First-principles data

We ran r2SCANh on tetragonal Th₂SiGeO₈ (I4̄m2) (remark: doubtful: it includes the strain energy of another functional's geometry) and found that its mixing enthalpy with respect to I41/amd ThSiO₄ and I41/amd ThGeO₄ is 4.874 meV per atom.
When monoclinic TaNbWVO₈ (Pm) is calculated with DFT (PBEsol), the magnetic moment is 0.00 μB/atom.
We ran DFT (PBEsol) on cubic intermetallic CaHfIrZn(110) (F4̄3m) (4.7 Å film) and found that its calculated bandgap energy is 0.00 eV.
When cubic RbCdCl₃ (rubidium cadmium chloride) (Pm3̄m) is calculated with RPBE, the effective mass of electrons is 0.26 m_0.
We ran PBE+D3(BJ) on a sulfur substitutional on tellurium (site 4 of 4) in tetragonal Ni₁₁Ge₂Te₄ (P4mm) (25% S) and found that its a is 3.643 Å, its cell length c is 18.24 Å, its average distance from the impurity site to the 4 nearest atoms is 2.201 Å and its volumetric strain based on volume per atom is -3.996 %.
We ran RPBE on the (010) surface of Ga3P2As (Imm2) (17.8 Å film) and found that its calculated bandgap energy is 1.14 eV.
We ran DFT (PBE) on monoclinic Sn₃GeF₈ (C2) and found that its direction-averaged hole mass m_h (harmonic mean) is 1.451 m_0, its polycrystalline shear modulus in the Voigt-Reuss-Hill approximation is 6.29 GPa, its Young's modulus (Voigt–Reuss–Hill average) is 15.01 GPa, its highest zone-center phonon frequency of the computed cell is 474.0 cm⁻¹, its mixing enthalpy with respect to P41212 SnF₂ and P41212 GeF₂ is -1.087 meV per atom and its Hill-averaged Poisson ratio is 0.192.
When a carbon substitutional on silicon (next to 3 Si and 1 Sn) in cubic tin silicide SnSi₇ (P4̄3m) (1 in 28) is calculated with r2SCAN meta-GGA (remark: doubtful: it includes the strain energy of another functional's geometry), the substitutional energy is 1.40 eV.
When tetragonal platinum silicide PtSi₄ (P4/nbm) is calculated with DFT (PBE), the a is 5.750 Å, the cell length c is 4.618 Å, the theoretical density is 6.687 g/cc, the average nearest-neighbor distance ⟨d_NN⟩ is 2.507 Å and the min. internuclear distance is 2.507 Å.
We ran DFT (PBE) on rhombohedral Si₇C₄Ge₃ (R3m) and found that its D(E) averaged from about 0.4 eV below to about 0.4 eV above E_F is 0.230 states/eV per atom.
We ran r2SCAN meta-GGA on BaSrCd4P4 (C2/m) and found that its calculated bandgap energy is 1.17 eV.
We ran LAK on rock salt lithium hydride(110) (5.6 Å film) and found that its conduction band minimum below the vacuum level is 0.96 eV.
We ran DFT (PBEsol) on rhombohedral scandium gallium oxide ScGaO₃ (R3c) and found that its a is 5.166 Å, its cell length c is 13.72 Å, its theoretical density is 5.111 g/cc, its average nearest-neighbor distance ⟨d_NN⟩ is 1.959 Å and its Sc–neighbour distance averaged over the 6 closest atoms is 2.110 Å.
When Co2Si-type distrontium germanide is calculated with PBE+D3(BJ) (remark: doubtful: it includes the strain energy of another functional's geometry), the formation energy from the elements is -0.69 eV atom⁻¹.
When trigonal Sc₃GaB₅Al₃N₁₂ (P31m) is calculated with MACE-MPA-0 (machine-learned potential), the formation energy from the elements is -0.91 eV atom⁻¹.
When the neutral hafnium vacancy in cubic hafnium titanium nitride Hf₃TiN₄ (Pm3̄m) (32-atom cell) is calculated with DFT (PBEsol), the mean outward relaxation of the nearest neighbours around the defect is 0.036 Å and the maximum displacement of a host atom from its unrelaxed position is 0.092 Å.
When a tellurium substitutional on arsenic (next to 4 Ga) in trigonal Ga₂AlPAs₂ (P3m1) (1 in 8) is calculated with r2SCAN meta-GGA, the calculated max. energy gap near E_F is 1.269 eV and the calculated energy gap between occupied and unoccupied states is 0.000 eV.
We ran DFT (PBEsol) on a freestanding sheet of HfS₂ (hafnium disulfide) and found that its conduction band minimum below the vacuum level is 5.15 eV.
When the (100) surface of Ga4AlP5 (Imm2) (5.8 Å film) is calculated with HSE06@PBE, the calculated minimum direct band gap is 1.412 eV.
When a phosphorus substitutional on carbon (site 6 of 6) in trigonal SnSi₅C₆ (P3m1) (5.56% P) is calculated with DFT (PBEsol), the calculated max. energy gap near E_F is 0.752 eV and the calculated energy gap between occupied and unoccupied states is 0.000 eV.
When trigonal zirconium titanium bromide ZrTiBr₂ (P3m1) is calculated with PBE+D3(BJ), the D(E) averaged from about 0.2 eV below to about 0.2 eV above E_F is 0.603 states/eV per atom and the ⟨v_F⟩ is 1.837 10⁵ m/s.
We ran DFT-LDA on orthorhombic hafnium platinum silicide HfPtSi(010) (Pnma) (3.9 Å film) (remark: doubtful: it includes the strain energy of another functional's geometry) and found that its surface energy γ is 2.43 J/m².
When a slab model of the (0001) surface of Pb (lead) (about 12 Å thick, with Sn for the outermost Pb) is calculated with DFT (PBE), the work function φ is 4.07 eV.
We ran DFT (PBEsol) on monoclinic lead zinc sulfide PbZnS₂(010) (Cm) (7.6 Å film) (remark: doubtful: the cells may differ in a second way, such as a distortion that only some of them made, so their differences needn't come from the stated change) and found that its surface energy γ is -0.01 J/m².
We ran PET-OMat-S (machine-learned potential) on the neutral titanium vacancy (3-fold site) in rhombohedral titanium carbide Ti₈C₅ (R3̄m) (26-atom cell, C-rich) and found that its defect formation enthalpy ΔH_f is 2.74 eV.
When the (0001) surface plane of hexagonal In (indium) (P6₃/mmc) (19.4 Å film) is calculated with r2SCAN+rVV10, the work function φ is 3.98 eV. In the lab, In (tetragonal, In type, I4/mmm) shows a work function of 4.08 eV.
When monoclinic intermetallic Mg₂Zn(001) (C2/c) (7.5 Å film) is calculated with DFT-LDA, the D(E) averaged from about 0.2 eV below to about 0.2 eV above E_F is 0.421 states/eV per atom.
When monoclinic W₃Ge₂Si₄(010) (C2/m) (4.6 Å film) is calculated with DFT (PBE), the work function φ is 4.59 eV.
When orthorhombic vanadium rhodium cobalt germanide V₂RhCoGe₂(100) (Pmn2₁) (7.4 Å film) is calculated with vdW-DF-cx, the D(E) averaged from about 0.2 eV below to about 0.2 eV above E_F is 0.981 states/eV per atom.
When a slab model of the (110) surface of Sn (tin) (about 10 Å thick, with Ge for the outermost Sn) is calculated with DFT (PBE), the work function φ is 4.51 eV.
When orthorhombic strontium aluminum indium sulfide SrAlInS₄ (Ama2) is calculated with PBE+D3(BJ), the calculated bandgap energy is 2.72 eV.
We ran DFT (PBEsol) on orthorhombic Y₃SbP₂ (Immm) and found that its average volume per atom is 24.1 Å^3/atom.